HSE run on orthorhombic Cs2LiMnO4 (space group Cmc2_1), Fe atom occupying a Mn lattice site, 1 in 4 finished: theoretical widest band gap in the vicinity of the Fermi level = 2.498 eV, theoretical ε(lowest unoccupied) − ε(highest occupied) = 2.498 eV, net magnetic moment of the simulation cell (spin only) = 9 μ_B, maximum local spin moment = 2.342 μ_B
HSE run on trigonal TaFe2Pb3O9 (space group P-3m1), neutral missing Fe atom, 30-atom cell, from the pure elements (remark: doubtful: it includes the strain energy of another functional's geometry) finished: defect formation energy = 7.28 eV
LDA run on orthorhombic Cu2SiSSe2 (space group Cmc2_1) finished: CBM effective mass = 0.15 m_0
GGA-PBEsol run on Ba4AlInSn2As2 (space group Pm) finished: bulk modulus K = 25 GPa
r²SCAN run on orthorhombic Ti2Rh (001) surface (space group Cmcm), 8.7 Å film finished: DOS near EF (about ±0.2 eV) = 1.051 states/eV per atom
r2SCAN+SOC run on rhombohedral Ba2AgCu (11-20) surface (space group R3m), 6.9 Å film finished: DOS near EF (about ±0.2 eV) = 0.719 states/eV per atom
SOGGA run on Sc5AsTe5 (space group C2/m), (100) surface, 12.0 Å film finished: theoretical VBM–CBM gap = 0.00 eV
HSEsol run on hexagonal Mg3Pt2PdGa3 (10-10) surface (space group P-62m), 6.0 Å film (remark: doubtful) finished: DOS near EF (about ±0.2 eV) = 0.483 states/eV per atom